Simulation summary

formula, space group, functional, result
Ca2InGa2, C2/m, r²SCAN, unscreened Drude ħω_p 3.13 eV; minimum Drude plasma frequency over polarization directions 2.36 eV; lowest plasmon energy 12.19 eV; plasmonic quality factor −ε1/ε2 at 633 nm 0.02; fraction of incident sunlight absorbed by an opaque specimen 44 %; visible transmittance T_vis at a film thickness of 10 nm 21 %
YPd2Au3, Imm2, r²SCAN, unscreened Drude ħω_p 3.60 eV; minimum Drude plasma frequency over polarization directions 3.16 eV; lowest plasmon energy 9.20 eV; plasmonic quality factor −ε1/ε2 at 633 nm 0.23; fraction of incident sunlight absorbed by an opaque specimen 40 %; visible transmittance T_vis at a film thickness of 10 nm 22 %
fcc Y, Fm-3m, r²SCAN, unscreened Drude ħω_p 4.09 eV; lowest plasmon energy 6.07 eV; plasmonic quality factor −ε1/ε2 at 633 nm 0.24; fraction of incident sunlight absorbed by an opaque specimen 41 %; visible transmittance T_vis at a film thickness of 10 nm 29 %; interband ε2 averaged over 800–2500 nm 27
Sr2Pd2Cu, Immm, r²SCAN, unscreened Drude ħω_p 4.22 eV; minimum Drude plasma frequency over polarization directions 3.58 eV; lowest plasmon energy 7.12 eV; plasmonic quality factor −ε1/ε2 at 633 nm 0.21; fraction of incident sunlight absorbed by an opaque specimen 48 %; visible transmittance T_vis at a film thickness of 10 nm 43 %
TaNbW, C2/m, r²SCAN, unscreened Drude ħω_p 6.87 eV; minimum Drude plasma frequency over polarization directions 5.45 eV; lowest plasmon energy 23.14 eV; plasmonic quality factor −ε1/ε2 at 633 nm 0.01; fraction of incident sunlight absorbed by an opaque specimen 35 %; visible transmittance T_vis at a film thickness of 10 nm 21 %
Y2Au3Zn6, P-62m, r²SCAN, unscreened Drude ħω_p 4.69 eV; minimum Drude plasma frequency over polarization directions 3.88 eV; lowest plasmon energy 12.22 eV; plasmonic quality factor −ε1/ε2 at 633 nm 1.1; fraction of incident sunlight absorbed by an opaque specimen 27 %; visible transmittance T_vis at a film thickness of 10 nm 28 %
Fe3Co2, R-3m, r²SCAN, unscreened Drude ħω_p 7.06 eV; lowest plasmon energy 6.90 eV; plasmonic quality factor −ε1/ε2 at 633 nm 0.12; fraction of incident sunlight absorbed by an opaque specimen 37 %; visible transmittance T_vis at a film thickness of 10 nm 27 %; width of the hyperbolic frequency range 0.00 eV
SrCaLa2Rh, P4/mmm, r²SCAN, unscreened Drude ħω_p 2.61 eV; minimum Drude plasma frequency over polarization directions 2.32 eV; lowest plasmon energy 9.76 eV; plasmonic quality factor −ε1/ε2 at 633 nm 0.16; fraction of incident sunlight absorbed by an opaque specimen 45 %; visible transmittance T_vis at a film thickness of 10 nm 34 %
ordered Zr0.5Ti1.5Fe, P4/mmm, r²SCAN, unscreened Drude ħω_p 3.89 eV; minimum Drude plasma frequency over polarization directions 2.68 eV; lowest plasmon energy 9.77 eV; plasmonic quality factor −ε1/ε2 at 633 nm 0.04; fraction of incident sunlight absorbed by an opaque specimen 40 %; visible transmittance T_vis at a film thickness of 10 nm 20 %
Ru3PtGa4, Pmmm, r²SCAN, unscreened Drude ħω_p 5.26 eV; minimum Drude plasma frequency over polarization directions 4.79 eV; lowest plasmon energy 21.12 eV; fraction of incident sunlight absorbed by an opaque specimen 45 %; visible transmittance T_vis at a film thickness of 10 nm 28 %; width of the hyperbolic frequency range 0.00 eV
ScTi2Al5, I4/mmm, r²SCAN, unscreened Drude ħω_p 3.61 eV; minimum Drude plasma frequency over polarization directions 3.05 eV; lowest plasmon energy 16.27 eV; plasmonic quality factor −ε1/ε2 at 633 nm 0.09; fraction of incident sunlight absorbed by an opaque specimen 41 %; visible transmittance T_vis at a film thickness of 10 nm 21 %
ZrRh6Zn5, Cmmm, r²SCAN, unscreened Drude ħω_p 4.67 eV; minimum Drude plasma frequency over polarization directions 4.23 eV; lowest plasmon energy 13.75 eV; fraction of incident sunlight absorbed by an opaque specimen 42 %; visible transmittance T_vis at a film thickness of 10 nm 25 %; width of the hyperbolic frequency range 0.00 eV